First-principles data

When AlMe2Cl adsorbed on fluorinated bixbyite In2O3(111), with 3.4 bridging F per nm² (coverage 0.56 per nm², intact) is calculated with HSE06-D3//r2SCAN+rVV10 (remark: not checked against measurements; at best metastable, as a reacted form is lower in r2SCAN+rVV10), the adsorption energy relative to ½ [AlMe2Cl]2 is -1.79 eV.